Simulation summary

1. 4H-carborundum, Cl-Ti pair (Cl_{C}–Ti_{Si}), 4H polytype, charge -1, spin 1, on the quasi-cubic site of C and the quasi-cubic site of Si, about Cs symmetry, nucleus: Si with 4 C at 1.82 to 1.94 Å, 2.69 Å from the atom with the most spin, mean of 2 alike: HSE06 (remark: the isotropic part lacks core polarization) A_iso(²⁹Si) -8.27 MHz, axial spin-dipolar term b of the ²⁹Si A-tensor (A∥ = a_iso + 2b) -0.42 MHz
2. sinoite (disilicon dinitride oxide), F-N pair (F_{O}–N_{O}), charge +1, spin 1/2, about Cs symmetry, nucleus: Si with 3 N at 1.68 Å and 1 F at 1.78 Å, 3.17 Å from the atom with the most spin, mean of 2 alike: HSE06 (remark: the isotropic part lacks core polarization) A_iso(²⁹Si) 1.72 MHz, axial spin-dipolar term b of the ²⁹Si A-tensor (A∥ = a_iso + 2b) -0.38 MHz
3. HfO2 (space group Pca21), Al on Hf's site next to Si on Hf's site, charge 0, spin 1/2, about C1 symmetry, nucleus: Si with 4 O at 1.64 to 1.67 Å, part of the defect, 2.82 Å from the atom with the most spin: DD-PBE0 on HSE06 geometries (remark: a lower, rearranged state exists; the electron may be partly the host's own; the isotropic part lacks core polarization) A_iso(²⁹Si) 3.10 MHz, axial spin-dipolar term b of the ²⁹Si A-tensor (A∥ = a_iso + 2b) -0.34 MHz
4. cubic yttrium(III) oxide, Al-Si pair (Al_{Y}–Si_{Y}), charge 0, spin 1/2, on the Y site with 6 O at a mean 2.28 Å and the Y site with 6 O at a mean 2.28 Å, about C1 symmetry, nucleus: Si with 4 O at 1.66 to 1.69 Å, part of the defect, 3.81 Å from the atom with the most spin: DD-PBE0 on HSE06 geometries (remark: this charge is never the stable one; the isotropic part lacks core polarization) A_iso(²⁹Si) -18.0 MHz, axial spin-dipolar term b of the ²⁹Si A-tensor (A∥ = a_iso + 2b) -0.69 MHz
5. HfSiO4 (space group I41/amd), Si on Hf's site next to interstitial H, charge +2, spin 1/2, about C1 symmetry, nucleus: Si with 5 O at 1.68 to 1.92 Å and 1 Si at 2.51 Å, part of the defect, 3.18 Å from the atom with the most spin: DD-PBE0 on HSE06 geometries (remark: the isotropic part lacks core polarization) A_iso(²⁹Si) 0.78 MHz, axial spin-dipolar term b of the ²⁹Si A-tensor (A∥ = a_iso + 2b) -0.39 MHz
6. alpha-quartz SiO2 (space group P3221), N on O's site next to S on O's site, charge 0, spin 1/2, about C1 symmetry, nucleus: Si with 2 O at 1.61 to 1.62 Å, 1 N at 1.68 Å and 1 S at 2.09 Å, 1.68 Å from the atom with the most spin: DD-PBE0 on HSE06 geometries (remark: the isotropic part lacks core polarization) A_iso(²⁹Si) 40.3 MHz, axial spin-dipolar term b of the ²⁹Si A-tensor (A∥ = a_iso + 2b) -0.92 MHz
7. diamond cubic Si (space group Fd-3m), Te on Si's site next to interstitial F, charge 0, spin 1/2, about C3v symmetry, nucleus: Si with 4 Si at 2.35 to 2.36 Å, 5.78 Å from the atom with the most spin, mean of 3 alike: r2SCAN on HSE06 geometries (remark: the cell is far too small for this state; sensitive to the k-mesh; rough, as it's sensitive to the k-mesh; the isotropic part lacks core polarization) A_iso(²⁹Si) -23.0 MHz, axial spin-dipolar term b of the ²⁹Si A-tensor (A∥ = a_iso + 2b) -0.35 MHz
8. beta-trisilicon tetranitride (space group P6_3/m), vanadium substitutional on Si, charge -2, spin 3/2, about Cs symmetry, nucleus: Si with 4 N at 1.66 to 1.75 Å, 3.18 Å from the atom with the most spin, mean of 2 alike: DD-PBE0 on HSE06 geometries (remark: the isotropic part lacks core polarization) A_iso(²⁹Si) -14.9 MHz, axial spin-dipolar term b of the ²⁹Si A-tensor (A∥ = a_iso + 2b) -0.70 MHz
9. alpha-aluminium oxide, Ge-Si pair (Ge_{Al}–Si_{Al}), charge -1, spin 1/2, about C3 symmetry, nucleus: Si with 6 O at 1.77 to 1.87 Å, part of the defect, 3.29 Å from the atom with the most spin: r2SCAN on HSE06 geometries (remark: this charge is never the stable one; the isotropic part lacks core polarization) A_iso(²⁹Si) 1.71 MHz, axial spin-dipolar term b of the ²⁹Si A-tensor (A∥ = a_iso + 2b) -0.49 MHz